Computed values

Compound  Space group  System  Theory  Remark  Result
c-BN  -  vacancy–silicon complex (V_B–Si_B), charge +1, spin 3/2, about Cs symmetry, nucleus: N with 3 B at 1.53 Å, with the most spin  HSE06 hybrid DFT  -  principal ¹⁴N hyperfine value (smallest in size) 4.09 MHz; principal ¹⁴N hyperfine value (middle in size) 4.19 MHz; principal ¹⁴N hyperfine value (largest in size) 41.0 MHz; core-polarization part of the isotropic ¹⁴N hyperfine coupling -12.4 MHz
single V adatom on Cl-terminated Si(111) (one Cl per surface Si atom)  -  -  DFT (PBEsol)  the same calculation in r2SCAN+rVV10 missed its lab check on barriers; the adatom is metastable, as it's lower once it enters or rearranges the surface; it may sink or react before it hops  hopping diffusion barrier in the easiest direction 0.633 eV
monoclinic HfO2  P21/c  nitrogen–indium complex (N_O–In_Hf), charge +1, spin 1/2, on the O site with 3 Hf at a mean 2.08 Å, about C1 symmetry, nucleus: O with 3 Hf at 2.07 to 2.16 Å, 2.59 Å from the atom with the most spin  HSE06 hybrid DFT  -  principal ¹⁷O hyperfine value (smallest in size) -0.87 MHz; principal ¹⁷O hyperfine value (middle in size) -1.28 MHz; principal ¹⁷O hyperfine value (largest in size) -17.6 MHz; core-polarization part of the isotropic ¹⁷O hyperfine coupling 4.44 MHz
Ru(0001) with one fcc-bound H atom per top-layer Ru atom  -  Ru atom (in a molecule with no bond to the surface; bonded to 10 C) of intact adsorbed Ru(EtCp)2, adsorption density 0.99 nm⁻²  r²SCAN on r²SCAN+rVV10 geometries  -  Bader charge of Ru (ground state) 0.62 e
ordered GeSe0.75S0.25  P-1  nitrogen on the sulfur site, ordered alloy  HSE06 hybrid DFT  a lower state may be missing; not checked against measurements  transition level above valence band (0/-1) 0.14 eV; transition level below conduction band (0/-1) 1.32 eV
gas-phase protolysis Pt(CH3)2(cod) + (CH3)3CNH2 → Pt((CH3)3CNH)(CH3)(cod) + CH4  -  cod: 1,5-cyclooctadiene  ωB97X-D3(BJ)  -  Pt-C distance (reacting bond in the first reactant) 2.06 Å; Pt-C Mayer bond order (reacting bond in the first reactant) 0.93; Hirshfeld charge on the Pt in the first reactant 0.36 e; H-N distance (reacting bond in the second reactant) 1.02 Å; H-N Mayer bond order (reacting bond in the second reactant) 0.99
gaseous SnMe2I2  -  name: diiododimethyltin  G0W0@ωB97X-D3(BJ)//ωB97X-D3(BJ)  not checked against measurements  binding energy of occupied level 2 (counted from the highest, with levels of like energy grouped) 9.6 eV; binding energy of occupied level 3 (counted from the highest, with levels of like energy grouped) 9.8 eV; binding energy of occupied level 4 (counted from the highest, with levels of like energy grouped) 9.9 eV; binding energy of occupied level 5 (counted from the highest, with levels of like energy grouped) 11.1 eV; binding energy of occupied level 6 (counted from the highest, with levels of like energy grouped) 11.2 eV; binding energy of occupied level 7 (counted from the highest, with levels of like energy grouped) 11.4 eV
wurtzite ZnO  P63mc  Si on Zn's site next to a vacancy of O, net spin 1 μB at charge +3 and 0 μB at charge +2  HSE06 hybrid DFT  one charge is never the lowest (negative U); the pair isn't bound at some charges; such values missed their lab check  relaxation energy (charge +3, from the geometry of charge +2) 1.02 eV; Huang Rhys factor (charge +3, from the geometry of charge +2) 55; effective phonon energy (charge +3, along the +3/+2 configuration coordinate) 16 meV; relaxation energy (charge +2, from the geometry of charge +3) 0.93 eV; Huang Rhys factor (charge +2, from the geometry of charge +3) 36; effective phonon energy (charge +2, along the +3/+2 configuration coordinate) 22 meV
cubic In2O3  -  fluorine–magnesium complex (F_i–Mg_In), charge -1, spin 1/2, on the In site with 6 O at a mean 2.18 Å, about C1 symmetry, nucleus: Mg with 6 O at 2.01 to 2.20 Å, part of the defect, 2.01 Å from the atom with the most spin  DD-PBE0 on HSE06 geometries  a lower, rearranged state exists; the isotropic part lacks core polarization  isotropic ²⁵Mg hyperfine coupling a 3.29 MHz; axial ²⁵Mg hyperfine coupling b (A∥ = a + 2b) -0.36 MHz
MgO  Fm-3m  Pt on Mg's site, charge 0, spin 1, about Oh symmetry, nucleus: Pt with 6 O at 2.23 Å, part of the defect and with the most spin  r²SCAN on HSE06 geometries  -  net spin on the atom (in its Voronoi cell) 1.313 electrons
isolated Pb atom on substrate-free 1T-HfS2 single layer with a cross-layer S vacancy pair on nearest-neighbour top and bottom sites  -  -  r²SCAN+rVV10  this method missed its lab check  binding energy (at its deepest site, against the free atom, positive if bound) 2.78 eV; energy relative to the free atom (at the transition state for passing through) -1.62 eV; energy relative to bulk Pb (at its deepest site) 0.32 eV; energy relative to bulk Pb (at the transition state for passing through) 1.48 eV; energy relative to an adatom on the pristine sheet (at its deepest site) -0.94 eV; energy relative to an adatom on the pristine sheet (at the transition state for passing through) 0.22 eV
otherwise H-passivated Ge(111) surface  -  reaction I* + H* → HI(g) (recombinative desorption) at two neighbouring top atoms (Ge-I and Ge-H), cell cross-section 1.25 nm² parallel to the surface  HSE06-D3(BJ)//r²SCAN+rVV10  not checked against measurements  reaction energy (to the separated products) 2.86 eV
ferroelectric Pca2_1 ZrO2(001) film sandwiched between Ti-terminated TiN(111) electrodes under short-circuit conditions  -  8 cation planes thick, rock-salt TiN strained to fit the film, abrupt single-domain model, polarization counted from cubic fluorite, with 1/2 O added and 1/2 H added for each outermost cation at its top interface, polarized toward the top interface  LDA on r²SCAN+rVV10 geometries  not checked against measurements; includes any change in the interface's reconstruction  energy change from the stoichiometric interface (relative to O2 and H2 at 0 K, uncorrected) -6.63 eV per OH added
an O vacancy near the interface of Al2O3 on In-terminated InP(001)  -  0.1 Å into the amorphous Al2O3 from interface 1, the upper cation-terminated (001) face of InP against Al2O3, total charge 0, reaction: the O vacancy + H2 → 2 H on its cations  r²SCAN+rVV10 + transition-state theory with a kT/h prefactor  one path at one site in one model; not checked against measurements  log10 of the zero-point-corrected forward rate per second (at 125 °C) 2.6; log10 of the zero-point-corrected forward rate per second (at 400 °C) 7.1
wurtzite GaN  P63mc  lithium–iron complex (Li_i–Fe_Ga), charge 0, spin 2, about Cs symmetry, nucleus: Ga with 4 N at 1.92 to 2.00 Å and 1 Li at 2.36 Å, 3.39 Å from the atom with the most spin, mean of 2 alike  DD-PBE0 on HSE06 geometries  the isotropic part lacks core polarization  isotropic ⁶⁹Ga hyperfine coupling a 6.01 MHz; axial ⁶⁹Ga hyperfine coupling b (A∥ = a + 2b) 0.56 MHz
zinc-blende AsB  -  helium hopping between interstitial positions, path: the lowest for long-range travel, charge 0  HSE06 hybrid DFT  not checked against measurements  migration barrier 1.27 eV; migration volume (positive if pressure raises the barrier) 2.2 Å³; slope of the migration barrier with tensile biaxial strain in the (001) plane -30 meV/%; slope of the migration barrier with tensile strain under uniaxial stress along [110] (minimum over orientations) -48 meV/%; slope of the migration barrier with tensile strain under uniaxial stress along [110] (maximum over orientations) 19 meV/%
HfZrO4  Pc  F on O's site next to W on Hf's site, polar orthorhombic phase, Hf and Zr in alternate (001) planes, charge -1, spin 1, on the O site with 2 Hf and 1 Zr at a mean 2.11 Å, about C1 symmetry, nucleus: O with 2 Zr at 1.99 to 2.10 Å and 1 W at 2.06 Å, 2.06 Å from the atom with the most spin  DD-PBE0 on HSE06 geometries  -  isotropic ¹⁷O hyperfine coupling a -1.26 MHz; axial ¹⁷O hyperfine coupling b (A∥ = a + 2b) -3.20 MHz; net spin on the atom (in its Voronoi cell) 0.094 electrons
(0001)-oriented β-Si3N4 with 6.0 NH2 and 6.0 NH surface species per nm²  -  band of the antisymmetric N-H stretch of NH2 bonded to Hf (one mode per cell) at the reacting site before the step N-HfCl2(NH2)* + NH3 → N-HfCl(NH2)2* + HCl (earlier: HfCl4 binds at N-H and loses Cl as HCl, then NH3 replaces the grafted group's Cl with NH2, releasing HCl), cell covering 1.5 square nanometres  r²SCAN+rVV10  -  mean length of the stretching bonds 1.017 Å; Cartesian force constant between the bond's two atoms (along the bond) 40.2 eV/Å²
reaction SiH3N(CH3)2* → N(CH3)2* + SiH3* on Si-terminated CoSi2(111) precovered with 3.4 acac per nm²  -  1.49 nm² cell, acac: acetylacetonate  rev-vdW-DF2  this method missed its lab check on clean surfaces' barriers; the layer has a lower arrangement that the search missed; the surface itself rearranges; counts from the reactant's rearranged layer; the top may be too high, as its layer is in a higher form than the reactant's  energy of the transition state relative to the gas-phase reactant 1.28 eV
polar orthorhombic (Pca21) Hf0.5Zr0.5O2 with Sr on 6.25% of the cation sites and Nb on 12.5% of the cation sites  -  stress-free, one quasi-random Hf13Zr13Nb4Sr2O64 cell, uniform polarization reversal with oxygen crossing the cation planes, through Pbcm  DFT-LDA  not checked against measurements  switching barrier 121.6 meV per formula unit; energy of the reversed state relative to the start, with the dopants left in place -0.8 meV per formula unit; spontaneous polarization (half the charge switched along c) 71.5 μC/cm²
C  Fd-3m  S on C's site next to S on C's site, charge -1, spin 1/2, about Cs symmetry  DD-PBE0 on HSE06 geometries  -  net spin on all the C atoms 0.70 electrons; net spin on all the S atoms 0.30 electrons
Zr2Al2O7 in the amorphous state  -  one Kr atom, saddle point at a single cell's diffusion bottleneck, whose center is 1.89 Å from the closest atom of the guest-free glass, closest contact d(Kr–O) = 2.47 Å  r²SCAN+rVV10  a learned potential made the glass; bonds of the glass change; a lower path may be missing  harmonic wavenumber of the guest with the glass held still (highest mode) 200 cm-1; harmonic wavenumber of the guest with the glass held still (2nd highest mode) 180 cm-1
Mo  Im-3m  Cu-S pair (Cu on Mo's site and S on Mo's site), 108-site supercell, 2.36 Å apart, on lattice sites 2.73 Å apart, sharing no host neighbours  r2SCAN meta-GGA  -  change in the relaxation volume on pairing 1.4 Å³; largest displacement of a host atom 0.07 Å; Bader charge of Cu -0.27 e; shortest Cu-Mo distance 2.65 Å; displacement of Cu off the lattice site 0.12 Å; Bader charge of S -0.98 e
aqueous species Pd(C2H8N2)(OH)(H2O)⁺  -  square planar, singlet, ligand bound by 2 amine N; ligand, in any protonation state: ethylenediamine  B3LYP-D4/C-PCM with 12 explicit outer waters  -  mean bond length from Pd to the ligand's amine N 2.038 Å; mean bond length from Pd to hydroxide 2.041 Å; mean bond length from Pd to water 2.102 Å; number of hydrogen bonds donated to the outer waters 5; number of hydrogen bonds accepted from the outer waters 3
unpassivated (110) face of rutile-structured SnO2  -  ordered monolayer of the phosphonic acid C11H25O3P (R-PO(OH)2 → RPO3H* + H*, R = undecyl, H* on a surface anion), 4.66 molecules/nm², 2 per cell  rev-vdW-DF2  sensitive to the slab's thickness; not every molecule is bonded to the surface; a proton has passed between the heads, so the equation gives their average form  number of gauche bonds in the tails 0 per cell; mean number of bonds to the surface 1 per molecule; mean bond length from the molecule's O to the surface's Sn 2.08 Å
InGaZnO4 in the amorphous state  -  O atom (bonded to 2 Ga and 1 Zn; 3.18 Å from the defect) at an O vacancy with one H 4.0 Å away (charge -1; as H on metal; the missing O was bonded to 1 In, 1 Ga and 1 Zn; the metals nearest to the vacant site are Ga at 1.4 Å, In at 1.7 Å, Zn at 2.2 Å, Zn at 3.3 Å and In at 3.5 Å)  r2SCAN meta-GGA  such values missed their lab check; a learned potential made the glass; metals trap two of the electrons, and in HSE06 such forms are almost never as stable as charge +1  quadrupole coupling C_Q of ¹⁷O 3.95 MHz; field-gradient asymmetry η 0.55
amorphous InGaZnO_x (In/Ga/Zn molar ratio 3/1/1)  -  O atom (bonded to 4 In at 2.12 to 2.25 Å), defect-free quenched configuration #8  HSE06 on r²SCAN geometries  such values missed their lab check; a learned potential made the glass; the sign means little, as η is near 1  quadrupole coupling C_Q of ¹⁷O -3.49 MHz
OH-terminated amorphous Al2O3 (7.2 OH nm⁻²)  -  C atom (bonded to 2 H, N and C) of intact adsorbed EtNH2, adsorption density 0.90 nm⁻²  PBEsol ΔSCF on r²SCAN+rVV10 geometries  not checked against measurements; one small patch, and a learned potential made the glass; the surface is metastable, as it has a lower form  core-level C 1s binding-energy shift (relative to C bonded to 2 H, N and C in gaseous EtNH2) 0.10 eV
amorphous InZnO_x (In/Zn = 2/1)  -  Zn atom (bonded to 4 O; 2.77 Å from the defect) at interstitial H (charge -1; as a hydroxyl; nearest metals Zn at 2.4 Å, In at 2.6 Å, In at 2.7 Å, Zn at 2.8 Å and In at 2.9 Å)  LAK on r²SCAN geometries  such values missed their lab check; a learned potential made the glass; it may ionize in a larger cell; metals trap two of the electrons, and in HSE06 such forms are almost never as stable as charge +1; includes a lasting rearrangement of the glass  quadrupole coupling C_Q of ⁶⁷Zn 23.1 MHz
interstitial gallium near the interface between amorphous Al2O3 and the underlying amorphous InGa3Zn2O8  -  1.3 Å into the amorphous InGa3Zn2O8 from interface 1, bonded to 4 O at charge +3, bonded to 1 Ga + 3 O at charge +1  HSE06 hybrid DFT  one site in one model; one charge is only metastable; includes a wider rearrangement of the stack; the defect moves or rebonds away from this site; not converged with the cell's size; an unsure charge correction; this method missed its lab check; includes rebonding  mass-weighted displacement ΔQ between the charge states (+3/+1) 25.6 amu^½ Å
elementary step Si3H8(ads) → SiH3SiHSiH3(ads) + H(ads) on PF3-precovered (2.9 nm⁻²) δ-Ni2Si(100) with Ni termination, indexed in the b < a < c setting  -  1.05 nm² of surface per periodic cell  rev-vdW-DF2  this method missed its lab check on clean surfaces' barriers; the layer rearranges into a higher form than its reference, and a lower one may exist; an adsorbate has partly split  reverse activation barrier from the separately adsorbed products 0.49 eV
rearranged form of amorphous SiO2 with F  -  recoil ejection of SiF from the surface, kick along the outward normal to the group SiF as a whole, which has 3 Si-O bonds to the surface and whose Si lies 1.22 Å below the highest atom, 1.45 nm² cell at 0 K, one trajectory after a recoil of 23.14 eV, the departing fragment being the kicked atoms with any ligands that hung on them, less any that have broken away  r²SCAN molecular dynamics  a learned potential made the glass  force pulling the departing fragment back (at 5.57 fs) 9.05 eV/Å; force pulling the departing fragment back (at 11.29 fs) 10.72 eV/Å; force pulling the departing fragment back (at 18.46 fs) 7.29 eV/Å; force pulling the departing fragment back (at 26.48 fs) 6.02 eV/Å; force pulling the departing fragment back (at 37.3 fs) 5.37 eV/Å; force pulling the departing fragment back (at 50.9 fs) 2.90 eV/Å